Calculated properties

* Bi₂PuRb₃Te₆ (space group C2/m): r2SCAN+rVV10 shifted to the HSE06 gap theoretical onset–gap separation (E_onset − E_gap) 0.58 eV, E_onset (direct absorption, α = 10/μm) 3.21 eV, optical absorption coefficient for vertical transitions at a wavelength of 589 nm 0.00 per μm, ideal solar conversion efficiency of a 0.5 micron thick PV cell without phonon-assisted absorption 7.1 %
* C₄H₁₂Cu₃Mo₂N₂O₁₀ (space group P-1): r2SCAN+U+rVV10 theoretical minimum direct band gap 1.11 eV
* Ca2N2Br (space group C2/c): r2SCAN meta-GGA average QTAIM atomic volume of Ca 13.1 Å³, average QTAIM atomic volume of N 14.8 Å³, average QTAIM atomic volume of Br 34.5 Å³
* Ag₂Al₂SSe₃ (space group C2): r2SCAN meta-GGA electric field gradient Vzz at S -5.27 ×10²¹ V/m², S quadrupolar asymmetry parameter ηQ 0.64, magnitude of CQ(S) 8.84 MHz, highest ν_NQR(S) 4.72 MHz